First-principles data

* CaIrTeO6 in P-31c, 193Ir nuclear gamma resonance (NGR) spectrum: r2SCAN quadrupolar splitting for Ir -4.57 mm/s, electric field gradient Vzz at Ir -29.5 ×10²¹ V/m², EFG asymmetry parameter η at the Ir site 0.17
* M-type LuTaO4, Cl_O, Wyckoff site 8f, x = 0.16, y = 0.29, z = 0.66, optimal growth conditions for forming this defect: r2SCAN with HSE06 band edges (remark: further charges may be stable) formation energy with the Fermi level at midgap 1.29 eV
* sulvanite-type Cu3VTe4, free carriers (electrons): HSE06 with spin–orbit coupling 300 K Seebeck coefficient when doped to 1e+18 carriers per cubic centimeter -608 μV K⁻¹, 300 K Seebeck coefficient when doped to 1e+19 carriers per cubic centimeter -410 μV K⁻¹, 300 K Seebeck coefficient when doped to 1e+20 carriers per cubic centimeter -221 μV K⁻¹, 300 K Seebeck coefficient when doped to 1e+21 carriers per cubic centimeter -91 μV K⁻¹
* Zr3CoIr2ZnAl2 in Amm2: r2SCAN electric field gradient Vzz at Ir 38.2 ×10²¹ V/m², EFG asymmetry parameter η at the Ir site 0.14
* Ba2ZnGa in R3m: r2SCAN+rVV10 average volume per atom 39.0 Å^3/atom
* Mg-Au-Al compound Mg8Au6Al in R-3, 197Au nuclear gamma resonance (NGR) spectrum: r2SCAN quadrupolar splitting for Au -1.10 mm/s, electric field gradient Vzz at Au -10.4 ×10²¹ V/m², EFG asymmetry parameter η at the Au site 0.04
* α-Li2IrO3: optB88-vdW average volume per atom 9.1 Å^3/atom
* potassium cobalt osmium phosphide KCoOsP2 in I-4m2, 189Os nuclear gamma resonance (NGR) spectrum: r2SCAN isomer shift δ at the Os site referred to the iridium-189 source -0.25 mm/s, osmium nuclear quadrupole coupling e²Qq 13.37 mm/s, electric field gradient Vzz at Os 18.8 ×10²¹ V/m², EFG asymmetry parameter η at the Os site 0.00
* gold tin antimonide AuSn2Sb in R3m, 197Au nuclear gamma resonance (NGR) spectrum: r2SCAN+rVV10 quadrupolar splitting for Au 0.31 mm/s, electric field gradient Vzz at Au 2.90 ×10²¹ V/m², EFG asymmetry parameter η at the Au site 0.00
* Ba8Pd3Au2 in Cmmm, 197Au Mössbauer spectrum: r2SCAN quadrupolar splitting for Au 0.29 mm/s, electric field gradient Vzz at Au 2.77 ×10²¹ V/m², EFG asymmetry parameter η at the Au site 0.10
* yttrium chromium carbide YCr2C2 in Fddd: r2SCAN (remark: With all its spins parallel, the crystal lies 48 meV per spin above this order in r2SCAN, which is far more than in the model. So its spins don't follow the model, and none of these values can be relied on) Curie–Weiss temperature 629 K
* Hg2Ru2O7 pyrochlore: r2SCAN electric field gradient Vzz at Hg -23.8 ×10²¹ V/m², EFG asymmetry parameter η at the Hg site 0.11, magnitude of CQ(Hg) 222 MHz, Hg NQR frequency ν_NQR (highest line) 111 MHz, EFG asymmetry parameter η at the Ru site 0.29
* Pd-Au-In-Al compound Pd3Au3InAl2 in P-62m: r2SCAN electric field gradient Vzz at Au 1.27 ×10²¹ V/m², EFG asymmetry parameter η at the Au site 0.86
* barium indium silicide Ba4InSi in P-1: r2SCAN electric field gradient Vzz at In -6.29 ×10²¹ V/m², EFG asymmetry parameter η at the In site 0.68, magnitude of CQ(In) 117 MHz, In NQR frequency ν_NQR (highest line) 18.8 MHz, electric field gradient Vzz at Si 2.87 ×10²¹ V/m², EFG asymmetry parameter η at the Si site 0.45
* MnSiN2 in Pna2_1: r2SCAN velocity of the slowest spin waves 19 km s⁻¹
* CuGa2AsSe2 in I-4m2: GW (G0W0 from HSE06) computed Eg^dir 1.18 eV, computed band gap with SOC 1.14 eV, computed minimum direct band gap with spin-orbit coupling 1.14 eV